DFT-r2SCAN predicts that hexagonal Zr9Re4B (space group #194) has a Drude plasma frequency of 1.91 eV, a root-mean-square Fermi velocity of 2.06 ×10⁵ m/s, an interconnect figure of merit ρλ of 30.2 ×10⁻¹⁶ Ω m², a minimum plasma frequency of 1.62 eV, an ωp,max of 2.39 eV and a product of bulk resistivity and mean free path (ρ0λ) along the optimal axis of 19.1 ×10⁻¹⁶ Ω m². r²SCAN+rVV10 gives KCuMgSe2 (space group P2/c) an average volume per atom of 25.2 A^3/atom. r²SCAN+U shifted to the HSE06 gap predicts that triclinic Ti4VO8 (space group #1) has a static refractive index n(0) of 2.64, a high-frequency dielectric constant ε∞ of 6.98, a refractive index at 589 nm of 3.06, a long-wavelength birefringence of 0.450, a birefringence (λ = 589 nm) of 0.925 and an energy at which direct absorption first reaches 1 per micrometre of 1.44 eV. DFT-r2SCAN gives tetragonal MoRh6Ga (space group #123) (remark: metallic, and in good metals electrons carry most of the heat) a κe (Wiedemann–Franz, 300 K) of 49 W/m·K, a B/G of 1.94, a compressional wave velocity of 6.19 km s⁻¹, a transverse elastic wave velocity vt of 3.42 km s⁻¹, an average sound velocity of 3.81 km s⁻¹, a TD of 472 K and a minimum phonon thermal conductivity of 1.3 W/m·K. r²SCAN+rVV10 gives monoclinic Tl3U2PuSe6 (space group #12) a convex hull distance ΔE_hull of 3 meV/atom, a cohesive energy Ec of 4.52 eV atom⁻¹, a calculated density of 8.36 g/cc and a spin-orbit-corrected formation energy per atom of -1.207 eV atom⁻¹. DFT-r2SCAN predicts that tetragonal BaCu2Sb2 (space group #139) has a DOS(EF) (with SOC) of 0.36 per eV per atom. DFT-r2SCAN gives CaLa3Zn2 (space group P4/mmm) a μ_0M_s of 0.016 T and a spin polarization ratio at the Fermi level of -8 %. r²SCAN+U gives orthorhombic NaNp2F9 (space group #62) a local magnetic moment on Np of 2.63 μB. DFT-r2SCAN predicts that monoclinic Sc2Ni5B4 (space group #5) has an average volume per atom of 10.4 A^3/atom. r²SCAN+rVV10 predicts that monoclinic C13H15ClN2O6 (space group #4) has a mh* (∥ b) of 46 m_0. DFT-r2SCAN predicts that Sc8Ni2Pt (space group C2/m) has a volume scaling exponent of the magnetic moment of 0.70 and a bulk modulus under hydrostatic loading of 83.5 GPa. r²SCAN+rVV10 gives tetragonal AgAu2SiTe4 (space group #121) an average volume per atom of 29.4 A^3/atom.